First-principles data

According to r2SCAN+rVV10, a C atom (in a molecule with no bond to the surface; bonded to 3 C and Ir) of intact adsorbed (1,5-cyclooctadiene)(ethylcyclopentadienyl)iridium on silanol-terminated SiO2 (α-cristobalite, (101) face) with 4.9 single ≡Si–OH sites per nm² (θ = 0.61 nm⁻²) has a length of the shortest carbon–carbon bond of 1.42 Å, a length of the longest carbon–carbon bond of 1.50 Å, a C–Ir bond length of 2.29 Å and a vertical position with respect to the top non-H surface atom prior to adsorption of 2.4 Å.

At the r2SCAN+rVV10 level, a C atom (bonded to 3 C and Ru) of intact adsorbed Ru(EtCp)2 on pristine β-Si3N4(0001) (θ = 0.67 nm⁻²) (remark: the surface is metastable, as it has a lower form; partly dissociated, with a bond stretched by over 18%) shows a length of the shortest carbon–carbon bond of 1.40 Å, a length of the longest carbon–carbon bond of 1.50 Å, a C–Ru bond length of 2.40 Å and a vertical position with respect to the top non-H surface atom prior to adsorption of 3.5 Å.

According to r2SCAN+rVV10, a C atom (in C13H17HfO; bonded to 3 C and Hf; one of 2 alike) of reacted Hf(MeCp)2Me(OMe) (split into C13H17HfO (on O) and CH3 (on Ru)) on (2×2)-O_hcp/Ru(0001) at θ_O = 0.25 (θ = 0.57 nm⁻²) (remark: other products may be lower) has a length of the shortest carbon–carbon bond of 1.42 Å, a length of the longest carbon–carbon bond of 1.49 Å, a C–Hf bond length of 2.54 Å and a vertical position with respect to the top non-H surface atom prior to adsorption of 2.6 Å.

At the r2SCAN+rVV10 level, a C atom (bonded to 3 C, and to Mo of the surface) of intact adsorbed (2,4-dimethylpentadienyl)(ethylcyclopentadienyl)ruthenium on bare Mo(110) slab (θ = 0.89 nm⁻²) (remark: partly dissociated, with a bond stretched by over 18%) shows a length of the shortest carbon–carbon bond of 1.50 Å, a length of the longest carbon–carbon bond of 1.52 Å, a d(C–Mo_surf) of 2.23 Å and a vertical position with respect to the top non-H surface atom prior to adsorption of 2.2 Å.

According to r2SCAN+rVV10, a C atom (bonded to 3 C and Ru) of intact adsorbed Ru(EtCp)2 on clean (001) face of HfO2 in the monoclinic phase (θ = 0.95 nm⁻²) (remark: the surface is metastable, as it has a lower form; partly dissociated, with a bond stretched by over 18%; a bond of the surface opens) has a length of the shortest carbon–carbon bond of 1.44 Å, a length of the longest carbon–carbon bond of 1.50 Å, a C–Ru bond length of 2.11 Å and a vertical position with respect to the top non-H surface atom prior to adsorption of 3.6 Å.